Simulation summary

Compound, Symmetry, Case, Method, Remark, Ionization potential [eV]
(100)-oriented Hg1 S3 Zn2 surface, Imm2, 7.8 Å thick film, GGA-PBEsol, -, 5.9
As2 Si1 Sr1, -, "(110)-oriented slab, approximately 10 Å thick, indexed in the ordered unit cell, with Bi on the outermost As sites", HSE, -, 4.7
(001)-oriented Ag1 Sc1 Te2 surface, P-421m, 4.6 Å thick film, mBEEF, -, 6.0
Cd5S2Se3, Imm2, "(100) surface, 4.2 Å film", BEEF-vdW, -, 6.1
(100)-oriented Al2 In1 N3 surface, Imm2, 9.6 Å thick film, TM, -, 5.4
(001)-oriented Au1 Br4 Rb1 surface, P21/c, 17.5 Å thick film, mBEEF, -, 7.3
(110)-oriented Au1 Bi1 Ca2 surface, Fm-3m, 10.6 Å thick film, HSE, -, 3.3
(111)-oriented CaF2-type UN2 surface, -, 12.1 Å thick film, r²SCAN, -, 5.6
CdInPS, R3m, "(11-20) surface, 6.2 Å film", HSE, -, 6.0
TlCu3S2, C2/m, "(100) surface, 13.3 Å film", GGA-PBEsol, -, 4.0
Be1 Hg4 Te5, -, "(010)-oriented slab, thickness t ≈ 9 Å (ordered-cell indices)", HSE12, -, 5.5
GaBiO4, Cmmm, "(010) surface, 10.1 Å film", r²SCAN, -, 8.0
In4S2Se3Te, -, "neutral Te-on-S antisite (site 1 of 2) in a sheet, 20-atom cell", PBEsol+D3(BJ), doubtful, 5.6
(110)-oriented N1 Nb1 surface, I41md, 7.1 Å thick film, HSE, -, 2.9
(11-20)-oriented LiNbO3-type LiUO3 surface, -, 10.8 Å thick film, GGA-PBEsol, -, 3.5
(101)-oriented Au1 Ga1 Se2 surface, I-42m, 10.3 Å thick film, HSE, -, 6.5
BeGeAs2, I-42d, "(110) surface, 7.6 Å film", MS2, -, 5.3
BaMg2As2, I4/mmm, "(100) surface, 8.6 Å film", r²SCAN, -, 4.0
(100)-oriented ordered Hf0.25Zr0.5Ti0.25O2 surface, Imm2, 10.1 Å thick film, SOGGA, doubtful: a label or description may not fit the structure that was computed, 6.7
ordered MoS1.25Se0.5Te0.25, -, "Te_Se[0] (site 2 of 2) in a sheet, 36-atom simulation cell", LDA, doubtful, 5.5
(110)-oriented F6 Fe1 Fr3 surface, Fm-3m, 10.1 Å thick film, sX-LDA, -, 8.5
(010)-oriented ordered InP0.25As0.75 surface, Cm, 10.7 Å thick film, rMS-RPBEl, -, 4.9
(010)-oriented Cs2 Sn1 Te4 Zn2 surface, C2/m, 6.7 Å thick film, r²SCAN, -, 3.1
P1 S4 Sc1, -, "Pb_Sc in a sheet, 1 in every 6 substituted", r2SCAN+rVV10, -, 6.6